When In substituting for Sn (In_Sn) (next to 2 Ge and 2 Sn) in ordered Sn0.25Ge0.75 (No. 2) (1 out of 8) is calculated with HSE06 hybrid DFT, the N(E) within ~0.4 eV of E_F is 0.084 states/eV per atom.
When Hf3Te2 (I4/mmm) is calculated with optB88-vdW, the N(E) within ~0.4 eV of E_F is 0.625 states/eV per atom.
We ran BEEF-vdW on Si substituting for Al in Pt2CuAl (P4/mmm) (25% Si) and found that its N(E) within ~0.4 eV of E_F is 0.226 states/eV per atom.
We ran r²SCAN+SOC on a neutral Pd-on-Au antisite in Pd7Au2 (P-31m) (27-atom cell) and found that its N(E) within ~0.4 eV of E_F is 1.434 states/eV per atom.
When Hf2 S1 (No. 194) is calculated with r²SCAN+SOC, the N(E) within ~0.4 eV of E_F is 0.457 states/eV per atom.
We ran DFT (PBEsol) on Ir1 Ta1 (No. 51) and found that its N(E) within ~0.4 eV of E_F is 0.771 states/eV per atom.
When Ga substituting for In (Ga_In) (5-fold site) in Au4 Ba2 In3 Sb1 (No. 21) (1 out of 9) is calculated with rev-vdW-DF2, the N(E) within ~0.4 eV of E_F is 0.515 states/eV per atom.
When Au1 Ga7 La2 (No. 115) is calculated with DFT (PBEsol), the N(E) within ~0.4 eV of E_F is 0.312 states/eV per atom.
We ran DFT (PBEsol) on cubic Laves phase PuIr2 and found that its N(E) within ~0.4 eV of E_F is 2.126 states/eV per atom, its spin polarization near E_F is 72.09 % and its highest spin magnetic moment among all atomic sites is 4.764 Bohr magnetons.
We ran HSE06 hybrid DFT on Ag1 Au1 Te1 (No. 12) and found that its N(E) within ~0.4 eV of E_F is 0.143 states/eV per atom.
When neutral Al on the Zn site (Al_Zn) in Al1 Ti2 Zn1 (No. 123) (calculated in a cell of 32 atoms) is calculated with r2SCAN meta-GGA, the N(E) within ~0.4 eV of E_F is 0.867 states/eV per atom.
When In1 Mg2 Nb1 (No. 123) is calculated with AM05, the N(E) within ~0.4 eV of E_F is 0.433 states/eV per atom.
We ran r²SCAN+D4 on Ag1 Cu8 In3 (No. 156) and found that its N(E) within ~0.4 eV of E_F is 0.297 states/eV per atom.
When NbS2 (P-6m2) is calculated with HSE06+D3(BJ), the N(E) within ~0.4 eV of E_F is 0.603 states/eV per atom.
When a neutral vacant Nb site (Va_Nb) (site 3 of 3) in Mo1 Nb3 S7 Se1 (No. 160) (calculated in a cell of 36 atoms) is calculated with GAM, the N(E) within ~0.4 eV of E_F is 0.481 states/eV per atom.
When Fe3 Mn5 Nb8 (No. 221) is calculated with BLYP, the N(E) within ~0.4 eV of E_F is 0.799 states/eV per atom, the spin polarization near E_F is 31.00 % and the highest spin magnetic moment among all atomic sites is 1.130 Bohr magnetons.